Computed values

- Ga4NP2As [Pmm2], Si substituting for As, 1 in 4: r²SCAN (remark: doubtful) M_tot per cell 0.259 μ_B, max. atomic spin moment ms 0.039 μ_B
- M-type GdTaO4 [C2/c], Sc substituting for Gd, 1 in 4: r²SCAN M_tot per cell 21 μ_B, max. atomic spin moment ms 6.751 μ_B
- CaTiO3 [R-3], N substituting for O, 1 in 24: r²SCAN M_tot per cell 1 μ_B, max. atomic spin moment ms 0.669 μ_B
- palmierite-type strontium orthovanadate, vanadium-site aluminum, 25% Al: PBEsol M_tot per cell 2 μ_B
- Al5GaN5P [Cm], neutral aluminum vacancy (site 2 of 5), 36-atom cell: SOGGA M_tot per cell 0.999 μ_B, max. atomic spin moment ms 0.204 μ_B
- Au2Cs3I [P4/mmm], iodine-site sulfur, 1 in 4: rMS-RPBEl (remark: doubtful: the moment doesn't fit the electron count, so bands are partly filled on this k-mesh) M_tot per cell 0.886 μ_B, max. atomic spin moment ms 0.429 μ_B
- Mg3Se2Te [Cc], tellurium-site arsenic, 1 in 8: PBEsol M_tot per cell 1 μ_B, max. atomic spin moment ms 0.356 μ_B
- CuO8W2Y [P2/c], copper-site manganese, 1 in 4: r²SCAN+rVV10 M_tot per cell 4 μ_B, max. atomic spin moment ms 4.239 μ_B
- ScVO4 (scandium vanadate) [C2/c], scandium-site titanium, 1 in 4: PBEsol+SOC M_tot per cell 0.954 μ_B, max. atomic spin moment ms 0.737 μ_B, maximum absolute site-resolved orbital moment m_orb 0.006 μ_B
- Ba3O9ScTi2 [P-3m1], titanium-site bismuth, 1 in 4: HSE06 M_tot per cell 0.999 μ_B, max. atomic spin moment ms 0.221 μ_B
- ordered CuGa0.75Al0.25O2 [P2/m], gallium-site cadmium (site 2 of 3), 1 in 6: r²SCAN M_tot per cell 1 μ_B, max. atomic spin moment ms 0.122 μ_B
- GaMgS4Sc [Imma], sulfur-site phosphorus (next to 1 Ga, 1 Mg and 2 Sc), 1 in 16: r²SCAN M_tot per cell 1 μ_B, max. atomic spin moment ms 0.420 μ_B
- Ge2Bi2Te5 [R3m], Al substituting for Ge (site 2 of 2), 1 in 8: r²SCAN+rVV10 M_tot per cell 0.998 μ_B, max. atomic spin moment ms 0.165 μ_B
- Mg3Pb5S7Se [Cm], sulfur-site chlorine (site 7 of 7), 1 in 21: HSE06 (remark: doubtful) M_tot per cell 0.500 μ_B, max. atomic spin moment ms 0.017 μ_B
- As2Ga6InP5 [R3m], neutral phosphorus vacancy (site 1 of 5), 42-atom cell: r²SCAN+D3(BJ) (remark: doubtful: the moment doesn't fit the electron count, so bands are partly filled on this k-mesh) M_tot per cell 0.875 μ_B, max. atomic spin moment ms 0.096 μ_B
- InMg2N4Sb [Pmn21], magnesium-site copper, 1 in 8: PBEsol M_tot per cell 1 μ_B, max. atomic spin moment ms 0.461 μ_B
- BrCl3W [C2/m], bromine-site selenium, 1 in 6: rVV10 (remark: doubtful) M_tot per cell 0.166 μ_B, max. atomic spin moment ms 0.021 μ_B
- Rh2O3(II)-type alumina, aluminum-site tellurium, 1 in 16: SCAN+rVV10 M_tot per cell 0.998 μ_B, max. atomic spin moment ms 0.424 μ_B
- La2MoO6 [I41/acd], molybdenum-site iron, 1 in 4: PBEsol M_tot per cell 2 μ_B, max. atomic spin moment ms 1.261 μ_B
- Sc3In3Ga2N8 [Cm], neutral In vacancy (site 2 of 3), 48-atom cell: PBEsol (remark: doubtful: the moment doesn't fit the electron count, so bands are partly filled on this k-mesh) M_tot per cell 1.12 μ_B, max. atomic spin moment ms 0.188 μ_B
- ordered W0.25Mo0.75S0.5Se1.5 [Pm], molybdenum-site tantalum (site 2 of 3), 1 in 6: r²SCAN+rVV10 (remark: doubtful: the moment doesn't fit the electron count, so bands are partly filled on this k-mesh) M_tot per cell 0.656 μ_B, max. atomic spin moment ms 0.127 μ_B
- ordered In0.625Ga0.375Se0.625S0.375 [P3m1], sulfur-site nitrogen (site 1 of 3), 1 in 9: rVV10 (remark: doubtful) M_tot per cell 0.237 μ_B, max. atomic spin moment ms 0.075 μ_B
- Cl3InK [R-3], indium-site lead (site 2 of 2), 25% Pb: vdW-DF-C09 (remark: doubtful: the moment doesn't fit the electron count, so bands are partly filled on this k-mesh) M_tot per cell 0.778 μ_B, max. atomic spin moment ms 0.291 μ_B
- AlVO4 (aluminum vanadate) [F-43m], aluminum-site germanium, 25% Ge: EV93 M_tot per cell 1.001 μ_B, max. atomic spin moment ms 0.249 μ_B